Compound; Symmetry; Case; Method; Remark; Result
Zr₃In; P6₃/mmc, No. 194; substitutional Cd on the In site (site 2 of 2), 1/8 substitution; HSE06 hybrid DFT; -; average DOS within approximately ±0.4 eV of the Fermi level 0.731 states/eV per atom
IrRh2Zn; I-4m2; -; HSE06 hybrid DFT; doubtful: the average over energy may be far from the value at the Fermi level itself, and can even change the other way; average DOS within approximately ±0.4 eV of the Fermi level 0.519 states/eV per atom
LaAu₄AgGa₂; R3̄m, No. 166; neutral Ga-on-Ag antisite, 32-atom simulation cell, with respect to the elemental phases; SOGGA11; doubtful: it includes the strain energy of another functional's geometry; E_f -0.41 eV
VCu₂; I4/mmm, No. 139; (110) face, 8.8 Å thick; r2SCAN meta-GGA; -; "mean distance to the closest neighbouring atom 2.476 Å; slab thickness d between the centres of the outermost atoms 7.039 Å; shortest interatomic distance 2.399 Å"
Mg₂IrInO₆; R3, No. 146; -; r²SCAN+rVV10; not the ground state; maximum site-projected spin moment 1.180 μ_B
SrIrBN; P4/nmm, No. 129; substitutional O on the N site, 1/8 substitution; mBEEF; -; average DOS within approximately ±0.4 eV of the Fermi level 0.344 states/eV per atom
MnFe6Ge6; P6/mmm; -; DFT (PBEsol); -; "unit-cell parameter a 4.932 Å; c lattice constant 7.881 Å"
Hf₅NbFe₄; P4/mmm, No. 123; -; r2SCAN meta-GGA; -; heat of formation -0.07 eV atom⁻¹
AgInTe₂ (silver indium telluride); Pna2₁, No. 33; (010) face, 4.5 Å thick; MACE-MPA-0 (machine-learned potential); -; surface energy σ 0.21 J/m²
NpAl₄; Imma, No. 74; (100) face, 4.4 Å thick; DFT (PBEsol); not the ground state; surface energy σ 1.46 J/m²
ordered Hf₀.₇₅Ti₀.₂₅Se₂; P2/m, No. 10; -; r²SCAN-L; doubtful: it includes the strain energy of another functional's geometry; heat of formation -1.42 eV atom⁻¹
MgLa₂SiO₆; I4/m, No. 87; -; r2SCAN meta-GGA; -; heat of formation -3.50 eV atom⁻¹
NbCu₂; I4/mmm, No. 139; (100) face, 8.1 Å thick; HSE06 hybrid DFT; -; WF 4.20 eV
CsCl-type TiRu; -; (110) face, 12.9 Å thick; DFT (PBEsol); -; WF 4.56 eV
Tl₂ZrF₆; P3̄m1, No. 164; -; GW (G0W0 from PBEsol); -; calculated lowest direct bandgap 7.607 eV
Mg3Y3Au2Ga; P-62m; (10-10) surface, 6.6 Å film; r²SCAN+SOC; -; WF 3.16 eV
ZrTiCuAu₃; Imm2, No. 44; -; DFT (PBEsol); -; heat of formation -0.45 eV atom⁻¹
SrTiN₂; P4/nmm, No. 129; (100) face, 5.8 Å thick; HSE06 hybrid DFT; -; "mean distance to the closest neighbouring atom 2.039 Å; slab thickness d between the centres of the outermost atoms 3.911 Å; shortest interatomic distance 1.760 Å"
Ba₃W₂O₉; R3̄c, No. 167; substitutional Mg on the W site, 1/4 substitution; r2SCAN meta-GGA; -; ΔE_sub 9.18 eV
La3MoO6; R-3; neutral Mo vacancy (site 1 of 2), 40-atom cell; r2SCAN meta-GGA; not the ground state; maximum site-projected spin moment 1.703 μ_B
ZrGa₂Al; I4̄m2, No. 119; (100) face, 5.8 Å thick; HSE06 hybrid DFT; -; average DOS within approximately ±0.2 eV of the Fermi level 0.573 states/eV per atom
α-cristobalite germanium dioxide; -; substitutional Nb on the Ge site, 1/8 substitution; HSE06 hybrid DFT; doubtful: it includes the strain energy of another functional's geometry; ΔE_sub -1.00 eV
Pd₄AuCu; P4/mmm, No. 123; (110) face, 11.7 Å thick; HSE06 hybrid DFT; -; WF 5.11 eV
VPd₆Cu₅; Cmmm, No. 65; (010) face, 17.5 Å thick; optPBE-vdW; -; WF 4.87 eV
Li₂PdI₆; P3̄1m, No. 162; -; mBEEF; doubtful; me* 1.93 m₀
LiLaGe₂; Pnma, No. 62; (001) face, 5.4 Å thick; DFT (PBEsol); -; surface energy σ 1.01 J/m²
AgSnSb; F4̄3m, No. 216; -; HISS; -; volume 26.3 Å³/atom
ordered Hf₂.₅Zr₀.₅Co₂; P4/mmm, No. 123; substitutional Mn on the Co site (14-fold site), 1/16 substitution; DFT (PBEsol); doubtful; total magnetic moment per cell 4.792 μ_B
LaRh2Zn5; Immm; -; MS0; -; average DOS within approximately ±0.4 eV of the Fermi level 0.449 states/eV per atom
Zr3S4Se2; P-3m1; V substituting for Zr (next to 6 S), 8.33% V; HSE06+D3(BJ); -; "calculated largest energy gap near the Fermi level 1.021 eV; calculated HOMO-LUMO energy gap ΔEHL 0.000 eV; total magnetic moment per cell 1.001 μ_B; maximum site-projected spin moment 1.519 μ_B"
ScInS₂; R3̄m, No. 166; substitutional Cd on the In site, 1/7 substitution; DFT (PBEsol); doubtful; "total magnetic moment per cell 0.385 μ_B; maximum site-projected spin moment 0.085 μ_B"
ZnIn₂Se₂S₂; Cmm2, No. 35; -; DFT (PBEsol); -; heat of formation -0.60 eV atom⁻¹